DFT results

hydroxylated (0001) surface of wurtzite ZnO with 5.6 bridging OH groups per nm², surface Zn atom (bonded to 3 O, and to C of the adsorbate; 1.1 Å below the adsorbate-free surface's top heavy atom) beside intact adsorbed CO, coverage 0.92 per nm² by r2SCAN ΔSCF on r2SCAN+rVV10 geometries (remark: the slab has an unscreened polarization field; a bond of the surface opens) -> final-state term of ΔE_B(Zn 2p3/2) relative to the substrate peak -0.41 eV